Calculated properties

We ran transition-state theory on rev-vdW-DF2//r2SCAN+rVV10 on the reaction O-H* + O-Zr(NMe2)3* → (O)2Zr(NMe2)2* + HNMe2 (later ligand exchange; following O-H* + Zr(NMe2)4 → O-Zr(NMe2)3* + HNMe2; the grafted Zr is bonded to two O and one OH of the surface) on hydroxylated monoclinic HfO2(001), with 7.6 bridging OH per nm² (1.06 nm² cell) (remark: r2SCAN+rVV10 missed its lab check on barriers) and found that its barrier-crossing rate constant at 100 °C expressed as log10(k/s⁻¹) is 7.5, its barrier-crossing rate constant at 200 °C expressed as log10(k/s⁻¹) is 8.5, its barrier-crossing rate constant at 300 °C expressed as log10(k/s⁻¹) is 9.2 and its barrier-crossing rate constant at 400 °C expressed as log10(k/s⁻¹) is 9.6.